DFT results

Calculations on CaNiRhAs2 [I-4m2] with DFT (r2SCAN) yield an imaginary part of the interband dielectric function at 0.5 eV of 63, an imaginary part of the interband dielectric function at 0.75 eV of 34, an imaginary part of the interband dielectric function at 1 eV of 16, an imaginary part of the interband dielectric function at 1.25 eV of 14, an imaginary part of the interband dielectric function at 1.5 eV of 14 and an imaginary part of the interband dielectric function at 2 eV of 14.